| Formula | Symmetry | Case | Functional | Remark | Result | lab value |
|---|---|---|---|---|---|---|
| CoGa5Sc | P4/mmm, no. 123 | (113) facet, spin polarisation off | DFT (r2SCAN) | - | work function 4.33 eV | - |
| benitoite-type BaO9Si4 | - | (11-22) facet | DFT (r2SCAN) | - | ionization potential 6.69 eV | - |
| Br3CdK | C2/c, no. 15 | - | r²SCAN+rVV10 | - | net magnetic moment 0.00 μB per atom | - |
| rhombohedral Bi2Te3 | R-3m, no. 166 | - | r²SCAN+rVV10 | - | density 7.56 g/cm³; cohesive energy 2.77 eV/atom | density = 7.7 g/cm³ (300 K), cohesive energy = 2.34 eV per atom (heats of formation) |
| CuGa3Ta2 | P63/mmc, no. 194 | compare: mixture | DFT-LDA | - | volume in LDA 14.07 Å³ per atom; formation energy in LDA -0.276 eV per atom | - |
| CdIn2SiN4 | I-42m | - | DFT (r2SCAN) | - | computed band gap 0.76 eV | - |
| Sr15CaCo8Nb8O48 | Cm | (011) surface, no spin | r²SCAN+U | - | surface energy 1.39 J/m² | - |
| Bi2S4Sn | R-3m, no. 166 | substitutional Al impurity at the Sn site (Al_{Sn}) | a hydrogen-like model (on r²SCAN+rVV10's band mass) | a hydrogen-like estimate | defect's donor level by HSE06, below the conduction-band bottom 0.00 eV | - |
| C2Zr3 | R-3m, no. 166 | - | r²SCAN, for its lowest face | - | surface energy 1.35 J/m²; work function 3.58 eV | - |
| LaB3O6 | C2/c | - | r²SCAN+rVV10 | - | shear modulus 58 GPa; Young's modulus 152 GPa | - |
| O5Sc2Ti | Cmc21, no. 36 | - | derived from HSE06, and from the study of self-trapping (r²SCAN, with the carrier's self-interaction removed), with any spin-orbit correction | - | computed band gap, with any spin-orbit shift, less the depth of the self-trapped hole's level 2.99 eV | - |
| Cs2NiO2 | I4/mmm, no. 139 | - | r²SCAN+U+rVV10 | - | shear modulus 11 GPa; Young's modulus 28 GPa | - |
| N16RhY7Zr8 | P-1, no. 2 | - | DFT (r2SCAN) | - | volume 13.0 Å³ per atom | - |
| Ag2CdSe2SiTe2 | C2, no. 5 | - | hybrid DFT (HSE06) | - | computed band gap 1.59 eV | - |
| pyrochlore La2O7Ti2 | - | - | HSE06 (on a learned potential's structures, which DFT didn't relax again where its forces were small, with any size correction from that potential's own relaxations, and in HSE06's lattice) | - | migration barrier for interstitial H along the easiest path, by HSE06 0.628 eV | - |
| Al4MgNb2 | I4/mmm, no. 139 | - | DFT (r2SCAN) | - | density 4.19 g/cm³; energy above competing phases 221 meV/atom; cohesive energy 4.30 eV/atom; states at Fermi level 0.44 per eV per atom | - |
| B2CeRh3 | P6/mmm, no. 191 | (10-12) facet | DFT (r2SCAN) | - | work function 3.65 eV | - |
| Ga8IrY2 | P4/mmm, no. 123 | (113) facet | DFT (r2SCAN) | - | surface energy 1.08 J/m² | - |
| AlCo3Sc2 | R-3m, no. 166 | (01-12) facet | r²SCAN+rVV10 | - | surface energy 2.28 J/m² | - |
| Ag3CuGe4La12S28 | P3, no. 143 | - | r²SCANh | - | volume 23.2 Å³ per atom | - |
| Heusler Pd2ScSn | Fm-3m, no. 225 | (331) facet | DFT (r2SCAN) | - | surface energy 1.35 J/m² | - |
| O9Pb3Ti2Zr | Pmm2, no. 25 | - | DFT (r2SCAN) | - | computed band gap 2.48 eV | - |
| Ba2O11P2TeZn2 | P21/c, no. 14 | - | DFT (r2SCAN) | - | density 4.79 g/cm³; energy above competing phases -7 meV/atom; cohesive energy 5.05 eV/atom | - |
| PdRh2Te6 | C2/m, no. 12 | - | r²SCAN+rVV10 | - | volume 24.2 Å³ per atom | - |